Simulation summary

## Mo3Al in #223, diffusion of interstitial He, at the highest-energy saddle point for 3D diffusion, He coordinated by 3 Mo and 1 Al
DFT-r2SCAN results
lower local-mode energy ħω_⊥ of helium transverse to the path (frozen host): 72 meV
higher vibrational energy ħω of He perpendicular to the migration path (host atoms fixed): 83 meV

## TiAlN2 in #141, bound He–vacancy pair, with the vacancy on the Al site,, He (neighbours: 6 N, 4 Al), Ti-on-Al antisite
DFT-r2SCAN results
smallest ħω of the three localized He modes in a rigid host lattice: 66 meV
intermediate ħω of the three localized He modes in a rigid host lattice: 79 meV
highest of the three localised-mode energies of helium (frozen host): 81 meV

## Co in #194, bound vacancy–helium pair, FM, He coordinated by 12 Co
RPBE results
smallest ħω of the three localized He modes in a rigid host lattice: 47 meV
intermediate ħω of the three localized He modes in a rigid host lattice: 47 meV
highest of the three localised-mode energies of helium (frozen host): 50 meV

## Ta in #229, bound vacancy–helium pair, He adjacent to 14 Ta
DFT-r2SCAN results
smallest ħω of the three localized He modes in a rigid host lattice: 31 meV
intermediate ħω of the three localized He modes in a rigid host lattice: 31 meV
highest of the three localised-mode energies of helium (frozen host): 31 meV